r2SCAN+D3(BJ) predicts that MgCu2SiS2TeSe (space group P1) (remark: doubtful) has a hole effective mass m$_{h}$* harmonically averaged over directions of 0.612 mₑ. rSCAN gives Ca3Al2Se6 (space group R3) a hole effective mass m$_{h}$* harmonically averaged over directions of 2.965 mₑ. mTASK predicts that Al$_{2}$Ca$_{3}$Te$_{6}$ (space group R3, No. 146) has a hole effective mass m$_{h}$* harmonically averaged over directions of 1.580 mₑ. DFT (PBEsol) predicts that AlPS$_{4}$ (space group I$\bar{4}$, No. 82) has a hole effective mass m$_{h}$* harmonically averaged over directions of 0.884 mₑ, a VRH shear modulus G of 16.35 GPa, a Young's modulus (Voigt–Reuss–Hill average) of 40.05 GPa, an elastic modulus C$_{11}$ of 45.75 GPa and an elastic modulus C$_{12}$ of 1.02 GPa. r2SCAN meta-GGA gives AlNaS$_{2}$ (space group R$\bar{3}$m, No. 166) a hole effective mass m$_{h}$* harmonically averaged over directions of 0.794 mₑ. PBEsol+D3(BJ) gives HgZn3S3Se (space group R3m) a hole effective mass m$_{h}$* harmonically averaged over directions of 0.304 mₑ. BEEF-vdW gives BiAg$_{5}$Ba$_{2}$Se$_{3}$S$_{3}$ (space group Cm, No. 8) a hole effective mass m$_{h}$* harmonically averaged over directions of 1.055 mₑ and a mixing enthalpy with respect to C2/m Ba$_{2}$Ag$_{5}$BiS$_{6}$ and C2/m Ba$_{2}$Ag$_{5}$BiSe$_{6}$ of 7.34 meV atom⁻¹. DFT (PBEsol) gives V$_{2}$TiSrO$_{8}$ (space group P$\bar{3}$m1, No. 164) (remark: doubtful) a hole effective mass m$_{h}$* harmonically averaged over directions of 2.067 mₑ. EV93 predicts that Mg$_{2}$Ca$_{4}$Te$_{5}$S (space group C2/m, No. 12) has a hole effective mass m$_{h}$* harmonically averaged over directions of 0.439 mₑ. rVV10 predicts that Pt$_{3}$HfS$_{8}$ (space group P$\bar{3}$m1, No. 164) has a hole effective mass m$_{h}$* harmonically averaged over directions of 1.493 mₑ, a VRH shear modulus G of 31.93 GPa, a Young's modulus (Voigt–Reuss–Hill average) of 78.86 GPa, an elastic modulus C$_{11}$ of 172.7 GPa and an elastic modulus C$_{12}$ of 47.70 GPa. OFR2 predicts that Al$_{2}$GaIn$_{2}$Sb$_{5}$ (space group I$\bar{4}$m2, No. 119) has a hole effective mass m$_{h}$* harmonically averaged over directions of 0.099 mₑ. r2SCAN meta-GGA gives Ca4TaSbN6 (space group C2) a hole effective mass m$_{h}$* harmonically averaged over directions of 0.531 mₑ, a largest normal-mode wavenumber at the simulation cell's Brillouin-zone center of 769.0 1/cm and a mixing enthalpy with respect to C2/c Ca$_{2}$TaN$_{3}$ and C2/c Ca$_{2}$SbN$_{3}$ of 31.76 meV atom⁻¹. r2SCAN meta-GGA gives ScPdAs (space group F-43m) a hole effective mass m$_{h}$* harmonically averaged over directions of 0.195 mₑ. HISS gives YLaRbKTe$_{2}$S$_{2}$ (space group P2/m, No. 10) a hole effective mass m$_{h}$* harmonically averaged over directions of 0.427 mₑ, a VRH shear modulus G of 20.79 GPa, a Young's modulus (Voigt–Reuss–Hill average) of 51.45 GPa, a largest normal-mode wavenumber at the simulation cell's Brillouin-zone center of 230.5 1/cm, a ν$_{H}$ of 0.237 and a longitudinal sound velocity v$_{l}$ (polycrystalline) of 3.830 km s⁻¹. r2SCAN meta-GGA predicts that AlAgSTe (space group I2$_{1}$2$_{1}$2$_{1}$, No. 24) has a hole effective mass m$_{h}$* harmonically averaged over directions of 0.539 mₑ. DFT-LDA gives Al$_{2}$RuZr (space group F$\bar{4}$3m, No. 216) a hole effective mass m$_{h}$* harmonically averaged over directions of 0.448 mₑ, a VRH shear modulus G of 43.64 GPa, a Young's modulus (Voigt–Reuss–Hill average) of 120.4 GPa, an elastic modulus C$_{11}$ of 182.4 GPa and an elastic modulus C$_{12}$ of 159.6 GPa.